Calculated properties

[HSE] Cs2SnBr3ClI2 [Fmm2]: electron effective mass m* = 0.42 m₀
[HSE] Cs3KAu2P2 [Pm] (remark: doubtful): electron effective mass m* = 0.39 m₀
[r²SCAN] Mg2TiO4 [P-1] (remark: doubtful): electron effective mass m* = 2.26 m₀
[rev-vdW-DF2] VNICl3 [P-1] (remark: doubtful): electron effective mass m* = 7.64 m₀
[r²SCAN] Pb8Sn2Se6Te3S [Pm] (remark: doubtful: the gap is so narrow that the bands may be inverted): electron effective mass m* = 0.13 m₀
[r2SCAN+rVV10] BaBi2O4 [R-3m], 2D form, 1 ML: electron effective mass m* = 1.88 m₀
[GLLB-SC] Cd6MgZnS6Se2 [Fmm2]: electron effective mass m* = 0.17 m₀
[rSCAN] AlIn3O4 [Amm2]: electron effective mass m* = 0.22 m₀
[rVV10] ZrTeSe4 [C2/m], 2D form, 2-layer-thick film: electron effective mass m* = 0.15 m₀
[r²SCAN] Ge5S2Se2Te [R3m]: electron effective mass m* = 0.26 m₀
[rVV10] MgV2Cl6 [C2/m] (remark: not the ground state; doubtful): electron effective mass m* = 1.37 m₀
[MS0] Pb2SnSeTe2 [P3m1] (remark: doubtful): electron effective mass m* = 0.12 m₀
[rVV10] Mo2SeTe3 [Cm] (remark: doubtful): electron effective mass m* = 0.60 m₀
[mTASK] In5P4Sb [Imm2]: electron effective mass m* = 0.09 m₀
[r2SCAN+D4] Ga2AlBAs4 [R3m]: electron effective mass m* = 0.12 m₀
[r²SCAN] Rb3AsS4 [I-43m]: electron effective mass m* = 0.89 m₀
[r2SCAN+rVV10] TiSn3S3Se5 [Pm]: electron effective mass m* = 0.68 m₀
[SCAN] LiScAuAl [F-43m]: electron effective mass m* = 0.75 m₀
[GGA-PBEsol] KNaTl2O2 [Cm]: electron effective mass m* = 0.38 m₀
[HSE] Sr3GeO [Imma]: electron effective mass m* = 0.14 m₀
[rVV10] Sn2Mo2S5Se3 [Cm], sheet, 1 layer: electron effective mass m* = 1.13 m₀
[MGGAC] Sc2SiO5 [I41/amd]: electron effective mass m* = 0.80 m₀
[GGA-PBEsol] Ba3MoO6 [C2/m]: electron effective mass m* = 0.81 m₀
[r2SCAN+rVV10] Al2Si2TeSe [P2/m] (remark: doubtful): electron effective mass m* = 0.75 m₀
[rVV10] MgTeMoO6 [P21212], 2D form, 2-layer-thick film: electron effective mass m* = 1.21 m₀
[LAK] InAl4As4Sb [Cm]: electron effective mass m* = 0.12 m₀
[PBEsol+D3(BJ)] RbK3Sn2I12 [P1]: electron effective mass m* = 0.56 m₀
[r²SCAN] CuAg3Cd2Si2S4Te4 [C2]: electron effective mass m* = 0.16 m₀
[r²SCAN] BaSnPbTe3 [C2/m]: electron effective mass m* = 0.21 m₀
[HSE12s] Rb2LiTiCl6 [P-3m1]: electron effective mass m* = 3.68 m₀
[GGA-PBEsol] SrCa2In4O9 [R32]: electron effective mass m* = 0.31 m₀
[rVV10] Sc4SeS3Te2 [Cm] (remark: doubtful: the gap is so narrow that the bands may be inverted): electron effective mass m* = 0.54 m₀